Calculated properties

Q: What does r²SCAN+rVV10 give for AgInSbSe4 in Imma?
A: The phonon cutoff frequency is 227 cm^-1, the DOS-weighted average phonon frequency ω_av is 117 cm^-1, the T_D derived from the average phonon frequency is 225 K, the width of the widest forbidden frequency range between phonon bands is 0 cm^-1, the zero-point energy correction is 21.8 meV per atom and the c_v at 298 K is 0.256 J g⁻¹ K⁻¹.

Q: What does r²SCAN+U give for HfO4V in P2/c?
A: The phonon cutoff frequency is 861 cm^-1, the highest LO phonon frequency at Γ is 812 cm^-1, the DOS-weighted average phonon frequency ω_av is 395 cm^-1, the T_D derived from the average phonon frequency is 758 K, the width of the widest forbidden frequency range between phonon bands is 0 cm^-1 and the zero-point energy correction is 73.5 meV per atom.

Task: estimate the r²SCAN+rVV10 result for C4H5LiO6 (lithium hydrogen tartrate) in P21.
Answer: phonon cutoff frequency 3463 cm^-1, highest LO phonon frequency at Γ 3463 cm^-1, DOS-weighted average phonon frequency ω_av 989 cm^-1, T_D derived from the average phonon frequency 1898 K, width of the widest forbidden frequency range between phonon bands 1070 cm^-1 and zero-point energy correction 184.0 meV per atom

Q: What does DFT (r2SCAN) give for GaMnSe3 in Pnma?
A: The phonon cutoff frequency is 270 cm^-1, the DOS-weighted average phonon frequency ω_av is 149 cm^-1, the T_D derived from the average phonon frequency is 287 K, the width of the widest forbidden frequency range between phonon bands is 21 cm^-1, the zero-point energy correction is 27.8 meV per atom and the c_v at 298 K is 0.327 J g⁻¹ K⁻¹.

Q: What does r²SCAN+U give for O6SbScV in C2/c?
A: The phonon cutoff frequency is 746 cm^-1, the highest LO phonon frequency at Γ is 746 cm^-1, the DOS-weighted average phonon frequency ω_av is 393 cm^-1, the T_D derived from the average phonon frequency is 755 K, the width of the widest forbidden frequency range between phonon bands is 0 cm^-1 and the zero-point energy correction is 73.2 meV per atom.

Task: estimate the DFT (r2SCAN) result for Ba2N3V in Cmce.
Answer: phonon cutoff frequency 913 cm^-1, DOS-weighted average phonon frequency ω_av 311 cm^-1, T_D derived from the average phonon frequency 596 K, width of the widest forbidden frequency range between phonon bands 160 cm^-1, zero-point energy correction 57.8 meV per atom and c_v at 298 K 0.326 J g⁻¹ K⁻¹

Task: estimate the r²SCAN+rVV10 result for CdCsTe3Tm in Cmcm.
Answer: phonon cutoff frequency 177 cm^-1, highest LO phonon frequency at Γ 177 cm^-1, DOS-weighted average phonon frequency ω_av 89 cm^-1, T_D derived from the average phonon frequency 171 K, width of the widest forbidden frequency range between phonon bands 0 cm^-1 and zero-point energy correction 16.6 meV per atom

Q: What does r²SCAN+U give for Bi2MnO6Ti in R3?
A: The phonon cutoff frequency is 671 cm^-1, the highest LO phonon frequency at Γ is 671 cm^-1, the DOS-weighted average phonon frequency ω_av is 295 cm^-1, the T_D derived from the average phonon frequency is 565 K, the width of the widest forbidden frequency range between phonon bands is 16 cm^-1 and the zero-point energy correction is 54.8 meV per atom.

Q: What does r²SCAN+U give for Tl2Mn(H2P2O7)2·2H2O in P-1?
A: The phonon cutoff frequency is 3447 cm^-1, the highest LO phonon frequency at Γ is 3447 cm^-1, the DOS-weighted average phonon frequency ω_av is 758 cm^-1, the T_D derived from the average phonon frequency is 1455 K, the width of the widest forbidden frequency range between phonon bands is 861 cm^-1 and the zero-point energy correction is 141.1 meV per atom.

Q: What does r²SCAN+rVV10 give for Au2S2Sb in C2/m?
A: The phonon cutoff frequency is 363 cm^-1, the DOS-weighted average phonon frequency ω_av is 164 cm^-1, the T_D derived from the average phonon frequency is 314 K, the width of the widest forbidden frequency range between phonon bands is 70 cm^-1, the zero-point energy correction is 30.5 meV per atom and the c_v at 298 K is 0.199 J g⁻¹ K⁻¹.

Q: What does DFT (r2SCAN) give for Bi6O20P4Sr in P-1?
A: The phonon cutoff frequency is 1116 cm^-1, the highest LO phonon frequency at Γ is 1115 cm^-1, the DOS-weighted average phonon frequency ω_av is 401 cm^-1, the T_D derived from the average phonon frequency is 770 K, the width of the widest forbidden frequency range between phonon bands is 323 cm^-1 and the zero-point energy correction is 74.6 meV per atom.

Q: What does DFT (r2SCAN) give for BaO8S2Zn in P-3?
A: The phonon cutoff frequency is 1223 cm^-1, the highest LO phonon frequency at Γ is 1213 cm^-1, the DOS-weighted average phonon frequency ω_av is 473 cm^-1, the T_D derived from the average phonon frequency is 907 K, the width of the widest forbidden frequency range between phonon bands is 355 cm^-1 and the zero-point energy correction is 87.9 meV per atom.

Task: estimate the r²SCAN+rVV10 result for UO2(O2)·4H2O in C2/c.
Answer: phonon cutoff frequency 3555 cm^-1, highest LO phonon frequency at Γ 3555 cm^-1, DOS-weighted average phonon frequency ω_av 989 cm^-1, T_D derived from the average phonon frequency 1898 K, width of the widest forbidden frequency range between phonon bands 1419 cm^-1 and zero-point energy correction 184.0 meV per atom

Q: What does DFT (r2SCAN) give for Mg2CdS3 in Fdd2?
A: The phonon cutoff frequency is 407 cm^-1, the highest LO phonon frequency at Γ is 407 cm^-1, the DOS-weighted average phonon frequency ω_av is 224 cm^-1, the T_D derived from the average phonon frequency is 430 K, the width of the widest forbidden frequency range between phonon bands is 24 cm^-1 and the zero-point energy correction is 41.6 meV per atom.

Q: What does r²SCAN+rVV10 give for MgSb2F12 (magnesium hexafluoroantimonate) in P-1?
A: The phonon cutoff frequency is 729 cm^-1, the highest LO phonon frequency at Γ is 729 cm^-1, the DOS-weighted average phonon frequency ω_av is 321 cm^-1, the T_D derived from the average phonon frequency is 616 K, the width of the widest forbidden frequency range between phonon bands is 84 cm^-1 and the zero-point energy correction is 59.7 meV per atom.

Q: What does DFT (r2SCAN) give for BaGeTeO6 in P-31c?
A: The phonon cutoff frequency is 734 cm^-1, the highest LO phonon frequency at Γ is 734 cm^-1, the DOS-weighted average phonon frequency ω_av is 385 cm^-1, the T_D derived from the average phonon frequency is 739 K, the width of the widest forbidden frequency range between phonon bands is 46 cm^-1 and the zero-point energy correction is 71.7 meV per atom.

Task: estimate the r²SCAN+rVV10 result for Rb6OTe2 in P-3m1.
Answer: phonon cutoff frequency 306 cm^-1, highest LO phonon frequency at Γ 306 cm^-1, DOS-weighted average phonon frequency ω_av 91 cm^-1, T_D derived from the average phonon frequency 174 K, width of the widest forbidden frequency range between phonon bands 83 cm^-1 and zero-point energy correction 16.9 meV per atom

Q: What does r²SCAN+rVV10 give for Cd2Hg2Te5Zn in I-4m2?
A: The phonon cutoff frequency is 181 cm^-1 and the highest LO phonon frequency at Γ is 181 cm^-1.

Task: estimate the DFT (r2SCAN) result for LiScPdGe in F-43m.
Answer: phonon cutoff frequency 408 cm^-1, highest LO phonon frequency at Γ 384 cm^-1, DOS-weighted average phonon frequency ω_av 214 cm^-1, T_D derived from the average phonon frequency 410 K, width of the widest forbidden frequency range between phonon bands 120 cm^-1 and zero-point energy correction 39.7 meV per atom

Q: What does r²SCAN+rVV10 give for C9H14AgN5S3 in P63/m?
A: The phonon cutoff frequency is 3290 cm^-1, the DOS-weighted average phonon frequency ω_av is 1118 cm^-1, the T_D derived from the average phonon frequency is 2144 K, the width of the widest forbidden frequency range between phonon bands is 984 cm^-1, the zero-point energy correction is 207.9 meV per atom and the c_v at 298 K is 0.815 J g⁻¹ K⁻¹.

Task: estimate the DFT (r2SCAN) result for TbB3O6 in Pbcn.
Answer: phonon cutoff frequency 1549 cm^-1, DOS-weighted average phonon frequency ω_av 610 cm^-1, T_D derived from the average phonon frequency 1170 K, width of the widest forbidden frequency range between phonon bands 45 cm^-1, zero-point energy correction 113.4 meV per atom and c_v at 298 K 0.487 J g⁻¹ K⁻¹

Task: estimate the r²SCAN+U result for Cr2F6Sr in C2/m.
Answer: phonon cutoff frequency 558 cm^-1, highest LO phonon frequency at Γ 558 cm^-1, DOS-weighted average phonon frequency ω_av 240 cm^-1, T_D derived from the average phonon frequency 461 K, width of the widest forbidden frequency range between phonon bands 19 cm^-1 and zero-point energy correction 44.6 meV per atom

Q: What does r²SCAN+U give for CoO6RuSr3 in C2/c?
A: The phonon cutoff frequency is 658 cm^-1, the DOS-weighted average phonon frequency ω_av is 288 cm^-1, the T_D derived from the average phonon frequency is 553 K, the width of the widest forbidden frequency range between phonon bands is 20 cm^-1, the zero-point energy correction is 53.6 meV per atom and the c_v at 298 K is 0.440 J g⁻¹ K⁻¹.

Q: What does r²SCAN+U give for GdMn2O5 in Pbam?
A: The phonon cutoff frequency is 714 cm^-1, the highest LO phonon frequency at Γ is 708 cm^-1, the DOS-weighted average phonon frequency ω_av is 383 cm^-1, the T_D derived from the average phonon frequency is 734 K, the width of the widest forbidden frequency range between phonon bands is 0 cm^-1 and the zero-point energy correction is 71.1 meV per atom.